DFT results

Task: estimate the Boltzmann equation in PET-MAD, on a structure that the potential relaxed and DFT didn't result for PbZn2SiN4 (Pmn21) (temperature: 300).
Answer: share of the lattice thermal conductivity that is tunnelling between modes at 300 K by the Boltzmann equation in a learned potential 0.52 %, share of the heat-carrying phonons' scattering that is by four-phonon collisions at 300 K by the Boltzmann equation in a learned potential 4.5 %, free path beyond which half of the heat is carried at 300 K by the Boltzmann equation in a learned potential 411.0 nm, lattice thermal conductivity along a at 300 K by the Boltzmann equation in a learned potential 23.97 W/(m K), lattice thermal conductivity along b at 300 K by the Boltzmann equation in a learned potential 21.28 W/(m K) and lattice thermal conductivity along c at 300 K by the Boltzmann equation in a learned potential 25.31 W/(m K)

Task: estimate the r2SCAN+rVV10 result for the Nd2SBr2(0001) surface (R-3m).
Answer: surface energy 0.12 J/m²